{"formula": "clean TiN(100) vs. a-SiO2 with 4.1 OH/nm²", "case": "initial uptake of HfCl4 after the inhibitor acetylacetone (enol) (100 Pa; a full layer wherever it stays), precursor partial pressure 10 Pa", "xc": "transition-state theory on optB88-vdW//r²SCAN+rVV10 (no better than guessing on published processes)", "remark": "r2SCAN+rVV10 missed its lab check on sticking probabilities; first steps on ideal surfaces, not a film's selectivity; one patch of a glass that a learned potential made; the limits are for a further step that takes 1 s or no time; the slab has a lower form; this approach missed its lab check on selectivity; uptake on TiN(100) is rough", "lower limit of log10 of the uptake rate on TiN(100) over that on SiO2 (150 °C)": -18.2, "lower limit of log10 of the uptake rate on TiN(100) over that on SiO2 (250 °C)": -18.0, "lower limit of log10 of the uptake rate on TiN(100) over that on SiO2 (350 °C)": -17.7, "upper limit of log10 of the uptake rate on TiN(100) over that on SiO2 (150 °C)": -10.8, "upper limit of log10 of the uptake rate on TiN(100) over that on SiO2 (250 °C)": -9.7, "upper limit of log10 of the uptake rate on TiN(100) over that on SiO2 (350 °C)": -8.8}